DFT results

Crystal  Space group  Case  Method  Remark  Result
double perovskite Ca₂OsInO₆  -  V_O⁰ defect (next to 1 Ca, 1 In and 1 Os), supercell of 40 atoms  DFT (PBEsol)  not the ground state  cell spin magnetic moment 12 Bohr magnetons; highest spin magnetic moment among all atomic sites 1.497 Bohr magnetons
ordered MoS₀.₅Te₁.₅  No. 187  Mo_Te⁰ defect (site 3 of 3), supercell of 36 atoms  vdW-DF2  doubtful: the moment doesn't fit the electron count, so bands are partly filled on this k-mesh  cell spin magnetic moment 1.127 Bohr magnetons; highest spin magnetic moment among all atomic sites 0.596 Bohr magnetons
Ba2Se3  I41md  As substituting for Se (5-fold site), 1 in 18  r2SCAN meta-GGA  -  cell spin magnetic moment 1 Bohr magnetons; highest spin magnetic moment among all atomic sites 0.323 Bohr magnetons
Fr₂LiInCl₆  No. 225  V_Fr⁰ defect, supercell of 30 atoms  r2SCAN meta-GGA  doubtful: the moment doesn't fit the electron count, so bands are partly filled on this k-mesh  cell spin magnetic moment 0.777 Bohr magnetons; highest spin magnetic moment among all atomic sites 0.101 Bohr magnetons
ordered ReO3-type FeZrF₆  -  V_Fe⁰ defect, supercell of 32 atoms  HSE06 hybrid DFT  -  cell spin magnetic moment 14 Bohr magnetons; highest spin magnetic moment among all atomic sites 4.217 Bohr magnetons
low-pressure Mg₃BN₃  -  Nb_Mg defect (3-fold site), 1 in every 24 substituted  OFR2  doubtful: the moment doesn't fit the electron count, so bands are partly filled on this k-mesh  cell spin magnetic moment 2 Bohr magnetons; highest spin magnetic moment among all atomic sites 1.153 Bohr magnetons
Ga₆N₂P₃As  No. 156  Te_As defect, 1 in every 4 substituted  r2SCAN+rVV10  doubtful: the moment doesn't fit the electron count, so bands are partly filled on this k-mesh  cell spin magnetic moment 0.556 Bohr magnetons; highest spin magnetic moment among all atomic sites 0.036 Bohr magnetons
KMnSbI₆  No. 149  V_I⁰ defect, supercell of 27 atoms  DFT (PBEsol)  -  cell spin magnetic moment 16 Bohr magnetons; highest spin magnetic moment among all atomic sites 4.454 Bohr magnetons
double perovskite Ca₂AlTaO₆  -  F_O defect (site 1 of 3), 1 in every 24 substituted  r2SCAN meta-GGA  -  cell spin magnetic moment 1 Bohr magnetons; highest spin magnetic moment among all atomic sites 0.395 Bohr magnetons
w-AlN  -  Ge_N defect, 1 in every 24 substituted  DFT-LDA  -  cell spin magnetic moment 1 Bohr magnetons; highest spin magnetic moment among all atomic sites 0.501 Bohr magnetons
In3Ga5N8  Cm  neutral Ga vacancy (site 3 of 3), 32-atom cell  DFT (PBEsol)  doubtful: the moment doesn't fit the electron count, so bands are partly filled on this k-mesh  cell spin magnetic moment 2.524 Bohr magnetons; highest spin magnetic moment among all atomic sites 0.501 Bohr magnetons
K₂CdSnS₄  No. 5  I_S defect (site 2 of 2), dopant: I, 25%  DFT (PBEsol)  doubtful: the moment doesn't fit the electron count, so bands are partly filled on this k-mesh  cell spin magnetic moment 0.842 Bohr magnetons; highest spin magnetic moment among all atomic sites 0.159 Bohr magnetons
SrCaSSe  No. 160  V_Sr⁰ defect, supercell of 28 atoms  LMBJ  -  cell spin magnetic moment 2 Bohr magnetons; highest spin magnetic moment among all atomic sites 0.361 Bohr magnetons
SiO₂  No. 36  H_O defect (site 2 of 5), 1 in every 16 substituted  DFT (PBEsol)  -  cell spin magnetic moment 1 Bohr magnetons; highest spin magnetic moment among all atomic sites 0.094 Bohr magnetons
K₂ThF₆  No. 189  V_F⁰ defect (10-fold site), supercell of 27 atoms  r2SCAN meta-GGA  -  cell spin magnetic moment 1 Bohr magnetons; highest spin magnetic moment among all atomic sites 0.116 Bohr magnetons
K2H2AlOF5  Cmcm  Ge substituting for Al, 1 in 4  DFT-LDA  -  cell spin magnetic moment 1 Bohr magnetons; highest spin magnetic moment among all atomic sites 0.705 Bohr magnetons
Cu₃FeS₄  No. 121  Sb_Fe defect, 1 in every 4 substituted  HSE06 hybrid DFT  -  cell spin magnetic moment 9.001 Bohr magnetons; highest spin magnetic moment among all atomic sites 3.594 Bohr magnetons
CsFeS₂O₈  No. 147  N_O defect (2-fold site), dopant: N, 12.5%  r2SCAN-L  not the ground state  cell spin magnetic moment 4 Bohr magnetons; highest spin magnetic moment among all atomic sites 3.301 Bohr magnetons
NaAlPH  No. 186  V_P⁰ defect, supercell of 72 atoms  HSE06 hybrid DFT  doubtful  cell spin magnetic moment 1 Bohr magnetons
K₂TeBr₄I₂  No. 87  V_K⁰ defect, supercell of 36 atoms  r2SCAN meta-GGA  doubtful: the moment doesn't fit the electron count, so bands are partly filled on this k-mesh  cell spin magnetic moment 0.750 Bohr magnetons; highest spin magnetic moment among all atomic sites 0.030 Bohr magnetons
beta-InSe  -  Au_Se defect, 1 in every 16 substituted  rev-vdW-DF2  doubtful: the moment doesn't fit the electron count, so bands are partly filled on this k-mesh  cell spin magnetic moment 0.781 Bohr magnetons; highest spin magnetic moment among all atomic sites 0.079 Bohr magnetons
kesterite Cu₂ZnGeS₄  No. 82  Ir_Zn defect, 1 in every 4 substituted  PBEsol+SOC  doubtful: the moment doesn't fit the electron count, so bands are partly filled on this k-mesh  cell spin magnetic moment 1.406 Bohr magnetons; highest spin magnetic moment among all atomic sites 0.578 Bohr magnetons; magnitude of the largest atomic orbital magnetic moment 0.263 Bohr magnetons
YTiSi₂O₇  No. 5  V_Si⁰ defect, supercell of 33 atoms  r2SCAN+D3(BJ)  -  cell spin magnetic moment 1 Bohr magnetons; highest spin magnetic moment among all atomic sites 0.585 Bohr magnetons
ordered Cd₀.₅Zn₀.₅O  No. 122  Cu_Zn defect, 1 in every 8 substituted  r2SCAN meta-GGA  doubtful: the run may have ended in a false, metastable or unconverged electronic or spin state  cell spin magnetic moment 1.074 Bohr magnetons; highest spin magnetic moment among all atomic sites 0.659 Bohr magnetons